DFT results

At the RPBE level, Mg at the Cu(111)/W(110) coincidence interface (areal solute density 1/1.11 nm⁻², commensurate 10:8 surface cells, θ = 5.3°, ε(W) = -0.3%, -2.3%) (remark: the same calculation in r2SCAN missed its lab check; an idealized interface, with no sites tried inside the W; the conductor would break within itself first) shows a solute-induced change in the work of separation per solute atom in the Rice-Wang model, solute on the Cu side after fracture (negative = embrittling) of -0.21 eV.
At the r²SCAN level, S substituting for Cu at the coincidence interface of Al-terminated θ-CuAl2(001) with TiN(001) (one solute atom per 0.72 nm², matched at 1:4 surface cells, rotated by 0°, TiN strained by 0.3% and 0.3%) (remark: this method missed its lab check; an idealized interface, with no sites tried inside the TiN) shows a ΔW$_{sep}$ per solute atom (Rice-Wang), solute on the TiN fracture surface, negative for embrittlement of -0.35 eV and a ΔW$_{sep}$ (solute on the TiN fracture surface) of -0.08 J/m².
According to GGA-PBEsol, Cr at a Σ = 13 (31$\bar{4}$0)[0001] symmetric tilt GB in hexagonal close-packed Ru (areal solute density 1/0.83 nm⁻²) (remark: only its sign in r2SCAN was checked against measurements) has a solute-induced change in the work of separation per solute atom in the Rice-Wang model, lowest-energy site on either fracture surface (negative = embrittling) of 0.52 eV.
At the RPBE level, zinc at the Σ13 (510)[001] symmetric tilt boundary of face-centered cubic Cu (areal solute density 1/0.98 nm⁻²) (remark: only its sign in r2SCAN was checked against measurements) shows a Rice-Wang change in work of separation per solute atom, solute left in its as-cleaved position (negative if embrittling) of -0.02 eV.
At the r²SCAN level, Mg at the coincidence interface of Rh(111) with Ta-terminated WC-type TaN(0001) (one solute atom per 1.00 nm², matched at 16:13 surface cells, rotated by 13.9°, TaN strained by 1.5% and 1.5%) (remark: this method missed its lab check; an idealized interface, with no sites tried inside the TaN; the host has moments that may be an artifact; the conductor would break within itself first) shows a solute-induced change in the work of separation per solute atom in the Rice-Wang model, solute on the Rh side after fracture (negative = embrittling) of -0.63 eV and a change in the Griffith work of interfacial separation due to the solute (solute on the Rh fracture surface) of -0.10 J/m².
At the RPBE level, substitutional Mn on the Si sublattice at the Σ5 (310)/[001] STGB in fluorite NiSi$_2$ (areal solute density 1/0.92 nm⁻²) (remark: not checked against measurements; may depend strongly on the coverage; the fracture surfaces are metastable; the cut leaves faces that lie above the crystal's plain ones) shows a Rice-Wang change in work of separation per solute atom, solute left in its as-cleaved position (negative if embrittling) of 0.32 eV.
According to r²SCAN, titanium at the Σ13 (510)[001] symmetric tilt boundary of face-centered cubic Al (areal solute density 1/1.22 nm⁻²) (remark: only its sign was checked against measurements; may depend on the cell's size) has a Rice-Wang change in work of separation per solute atom, solute left in its as-cleaved position (negative if embrittling) of 1.17 eV and a change in work of separation per unit area (solute left in its as-cleaved position) of 0.15 J/m².
At the GGA-PBEsol level, Li at the Σ5 (310)/[001] symmetric tilt GB in body-centred cubic Mo (areal solute density 1/0.78 nm⁻²) (remark: only its sign in r2SCAN was checked against measurements) shows a solute-induced change in the work of separation per solute atom in the Rice-Wang model, lowest-energy site on either fracture surface (negative = embrittling) of -1.94 eV.
At the r²SCAN level, θ-CuAl$_2$ with Ge substituted on Cu sites at the (101)[010] symmetric tilt grain boundary (areal solute density 1/0.92 nm⁻²) (remark: not checked against measurements; a lower structure of the clean boundary exists) shows a solute-induced change in the work of separation per solute atom in the Rice-Wang model, lowest-energy site on either fracture surface (negative = embrittling) of -1.06 eV, an areal change in separation energy caused by the solute, for the most favorable site on either fracture surface of -0.18 J/m² and a solute segregation energy to the free surface of CuAl$_2$, substitutional bulk reference, most favourable site on either fracture surface (negative favours segregation) of -1.14 eV.
At the RPBE level, Ir-segregated Mo(001)/TiN(001) coincidence interface (1 solute per 0.79 nm², 8:9 surface unit cell match, twist angle 45°, TiN strain -0.7% and -0.7%) (remark: the same calculation in r2SCAN missed its lab check; an idealized interface, with no sites tried inside the TiN) shows a solute-induced change in the work of separation per solute atom in the Rice-Wang model, solute on the Mo side after fracture (negative = embrittling) of 1.10 eV.
According to GGA-PBEsol, Zr at the coincidence interface of Ru(0001) with bcc Ta(110) (areal solute density 1/0.76 nm⁻², commensurate 6:5 surface cells, θ = 19.5°, ε(Ta) = 0.2%, -1.8%) (remark: the same calculation in r2SCAN missed its lab check; an idealized interface, with no sites tried inside the Ta; the conductor would break within itself first) has a solute-induced change in the work of separation per solute atom in the Rice-Wang model, solute on the Ru side after fracture (negative = embrittling) of -1.20 eV.
According to r²SCAN, Ni at the coincidence interface of Ir(111) with N-terminated TiN(111) (one solute atom per 1.02 nm², matched at 16:13 surface cells, rotated by 13.9°, TiN strained by 0.8% and 0.8%) (remark: this method missed its lab check; an idealized interface, with no sites tried inside the TiN) has a solute-induced change in the work of separation per solute atom in the Rice-Wang model, solute on the Ir side after fracture (negative = embrittling) of -0.92 eV and a change in the Griffith work of interfacial separation due to the solute (solute on the Ir fracture surface) of -0.14 J/m².